Computed values

r2SCAN+rVV10 predicts that initially bare Si(100), with buckled dimers (p(2×2)), after adsorbing 5.1 HCl per nm² (1.18 nm² cell) (remark: a rebuilt layer, which a real surface needn't reach; from a provisional projection) has a mean Cl-Si ICOHP for added Cl bonded to 1 Si of -7.17 eV and a mean Cl-Si bond order (ICOBI) for added Cl bonded to 1 Si of 0.90.
r2SCAN+rVV10 gives a rearranged form of amorphous SiO2 with OH, after replacing 0.7 OH per nm² by Cl (1.45 nm² cell) (remark: from a provisional projection; one patch of a glass that a learned potential made) a mean Cl-Si ICOHP for added Cl bonded to 1 Si of -8.36 eV and a mean Cl-Si bond order (ICOBI) for added Cl bonded to 1 Si of 0.92.